First-principles data

formula & space group & functional & modulus of rigidity (G) [GPa] & modulus of elasticity in tension [GPa] & Poisson's ratio & volumetric mass density [g/cc] & K [GPa] & universal elastic anisotropy (A$_U$) \\
\hline
L21 Ru$_2$NbAl & - & r2SCAN & 135 & 343 & 0.27 & 9.18 & 248 & 0.02 \\
monoclinic NiTeSe$_4$ & #12 & r²SCAN+rVV10 & 13.6 & 36.7 & 0.35 & 6.12 & 37.5 & 3.2 \\
stillwellite-type PrGeBO$_5$ & #144 & r2SCAN & 71.0 & 184 & 0.29 & 5.28 & 148 & 0.09 \\
tetragonal Sc$_4$CoCu$_3$ & #123 & r2SCAN & 47.0 & 121 & 0.29 & 5.36 & 96.5 & 0.07 \\
tetragonal PdGaCrO$_6$ & #102 & r2SCAN & 101 & 265 & 0.31 & 6.03 & 230 & 2.5 \\
rhombohedral K$_6$InF$_{12}$ & #148 & r2SCAN & 10.4 & 27.8 & 0.34 & 2.65 & 28.1 & 0.29 \\
monoclinic C$_{12}$H$_8$CuI$_2$N$_2$O$_4$ & #14 & r²SCAN+rVV10 & 8.0 & 21.2 & 0.32 & 2.46 & 15.1 & 20 \\
tetragonal CeMgPa$_2$O$_8$ & #119 & r2SCAN & 64.0 & 173 & 0.35 & 8.30 & 196 & 2.9 \\
NiIr3Ge4 & Pm & r2SCAN & 77.9 & 204 & 0.31 & 12.7 & 175 & 0.59 \\
orthorhombic Y$_2$NiS & #63 & r2SCAN & 44.4 & 114 & 0.28 & 5.34 & 86.7 & 0.57 \\
Y4Se2S & R-3m & r²SCAN+rVV10 & 42.9 & 108 & 0.26 & 5.24 & 75.2 & 1.1 \\
orthorhombic Sc$_6$Zn$_5$Ga & #65 & r2SCAN & 50.9 & 127 & 0.25 & 4.99 & 83.3 & 1.4 \\
rhombohedral Rb$_4$ZnSb$_2$ & #166 & r²SCAN+rVV10 & 5.1 & 13.6 & 0.33 & 3.33 & 13.0 & 2.5 \\
rhombohedral BaHgO$_2$ & #166 & r2SCAN & 10.8 & 30.2 & 0.40 & 6.44 & 47.1 & 5.6 \\
rhombohedral Pr$_3$Mn$_2$Sb$_3$O$_{14}$ & #166 & r²SCAN+U & 87.8 & 224 & 0.28 & 6.41 & 167 & 0.04 \\
monoclinic Sc$_3$Te$_2$Se$_2$ & #12 & r²SCAN+rVV10 & 35.0 & 85.7 & 0.22 & 5.08 & 51.5 & 0.44 \\